Task: estimate the ωB97M-V/SMD//B3LYP-D4 result for the aqueous cleavage of the Si-O bond of Si(OH)2-O in the ring Si(OH)2O(SiH2O)3 (a cluster model of SiO2) by H2PO4⁻ (associative attack at 1 molar etchant, with 3 more water molecules included explicitly) (remark: this method missed its lab check).
Answer: largest free energy barrier at 25 °C measured from the reactants or any preceding minimum 68.5 kJ/mol, log10 of the Eyring rate constant per bond (s⁻¹) at 25 °C and 1 M etchant 0.8 and log10 k_Eyring (second order, per bond, k in L mol⁻¹ s⁻¹, dilute limit, 25 °C) 0.8

Q: What does CCSD(T)//ωB97X-D3(BJ) give for the gas-phase dissociative ionization e⁻ + Ru(allyl)I(CO) → Ru(allyl)I⁺ + CO + 2 e⁻ (remark: not checked against measurements; some of this molecule's thresholds have a large triples correction; a ground state's spin is unsure)?
A: The thermodynamic threshold energy at 0 K is 9.87 eV.

Task: estimate the LAK on r2SCAN geometries result for an O atom (bonded to 2 In and 1 Ga; to 2 In and 2 Ga without the defect; 3.59 Å from the defect) at interstitial H (charge +1; as a hydroxyl; nearest metals Ga at 2.4 Å, In at 2.8 Å, Ga at 2.8 Å, In at 3.0 Å and Ga at 3.1 Å) in amorphous In-Ga oxide (In:Ga = 1:2) (remark: such values missed their lab check; a learned potential made the glass).
Answer: ¹⁷O quadrupole coupling constant (C_Q) 4.77 MHz

Task: estimate the LAK on r2SCAN geometries result for an O atom (bonded to 2 Ga and 1 Zn; 3.74 Å from the defect) at an O vacancy (charge +2; the missing O was bonded to 2 Ga and 1 Zn; nearest metals Zn at 2.2 Å, In at 2.5 Å, Ga at 2.7 Å, Ga at 3.0 Å and Zn at 3.2 Å) in amorphous multicomponent oxide with In, Ga and Zn cations in a mole ratio of 2:3:1 (remark: such values missed their lab check; a learned potential made the glass).
Answer: ¹⁷O quadrupole coupling constant (C_Q) 5.31 MHz

Q: What does r2SCAN+rVV10 give for the reaction O-AlMe2* + glycol → O-AlMe(OCH2CH2OH)* + CH4 (co-reactant's ligand exchange; following O-H* + AlMe3 → O-AlMe2* + CH4; the grafted Al is bonded to one O and one OH of the surface) on OH-terminated α-cristobalite SiO2(101) with 4.9 OH nm⁻² as single silanols (1.63 nm² supercell)?
A: The highest occupied orbital energy E_HOMO of the reacted slab (vacuum level at zero, any gaseous product desorbed) is -6.97 eV, the vacuum-referenced LUMO level of the slab after the step and desorption of any gaseous product is -1.28 eV and the μ_after − μ_before for the surface in this step (per cell, outward component, without any gaseous product) is 0.22 e Å.

Q: What does r2SCAN meta-GGA give for diffusion of B through the fcc Cu lattice (remark: this method missed its lab check)?
A: The migration energy of the B interstitial is 0.96 eV.

Task: estimate the rev-vdW-DF2 result for Ir(Me-amd)(CO)2 adsorbed on Ir(111) precovered with 1.9 Me-amd per nm² (1.61 nm² cell, Me-amd: N,N'-dimethylacetamidinate).
Answer: nearest-neighbor distance from adsorbate Ir to surface Ir 2.59 Å, shortest adsorbate-to-substrate N–Ir bond distance 2.04 Å, shortest adsorbate-to-substrate C–Ir bond distance 2.02 Å, maximum Ir-N bond length within the adsorbate 2.31 Å, maximum C-N bond length within the adsorbate 1.49 Å and d_C–C of the adsorbed species 1.52 Å

Task: estimate the LDA on r2SCAN+rVV10 geometries result for an unsupported 6-cation-layer ZrO2 (101) slab cleaved from the tetragonal P42/nmc phase (indices based on a 3.6 × 3.6 × 5.2 Å unit cell, no adsorbates, 1 Ca_Zr + 1 V_O per 45 Å² cell, dopants at the slab center) (remark: not checked against measurements; the doped film is only metastable; includes a rearrangement of a face).
Answer: doping energy per Ca atom, rock-salt CaO source and m-ZrO2 sink 0.258 eV per Ca and magnitude of the change in the vacuum-level step ΔE_vac due to doping 0.26 eV

Q: What does ωB97M-V//r2SCAN+rVV10 give for the reaction Si2H6(g) + Cl* → SiH3* + SiH3Cl(g) (exchange with a surface group; the two bonds swap partners) at a surface Ge atom on chlorine-terminated Ge(001)-2×1 surface (2.56 nm² surface cell) (remark: not checked against measurements)?
A: The activation barrier relative to the adsorbed state is 2.02 eV, the transition-state energy relative to the separated reactants is 1.75 eV, the activation energy of the reverse reaction starting from the adsorbed products is 2.91 eV and the overall energy barrier including desorption (largest rise from any state to a later one) is 2.02 eV.

Q: What does r2SCAN meta-GGA give for a Ge substitutional on Mg in B1 magnesium monoxide (net magnetization 0 μB (q = +2), 1 μB (q = +1)) (remark: one charge is never the lowest (negative U); such energies were too low in their lab check)?
A: The vertical photoionization energy for electron emission from charge state +1 is 4.06 eV and the vertical emission energy for radiative hole capture at charge state +1 is 1.63 eV.

Task: estimate the r2SCAN meta-GGA result for an intact N2 molecule in the interstitial space of amorphous In–Ga–Zn oxide (In/Ga/Zn = 1/1/4) (mean over near-void sites) (remark: a learned potential made the glass; not checked against measurements; a lower hop is often missed; one hop doesn't show how mobile it is).
Answer: lowest activation barrier ΔE‡ for single-step N2 migration (charge 0) 1.78 eV

Q: What does r2SCAN with semicore states give for an In atom (bonded to 6 O at 2.10 to 2.43 Å) in a-InGaO (In:Ga = 1:5) (quenched structure 7, no defects) (remark: such values missed their lab check, which had only other elements; a learned potential made the glass)?
A: The indium-115 quadrupolar coupling C_Q is 222 MHz.